Within RPBE, F at the Σ11 (332)[11̄0] symmetric tilt grain boundary in bcc Mo (one solute atom per 0.93 nm²) (remark: the same calculation in r2SCAN missed its lab check) is found to have a segregation energy at the most stable site, relative to a substitutional site in bulk Mo (negative = favorable segregation) of -2.09 eV.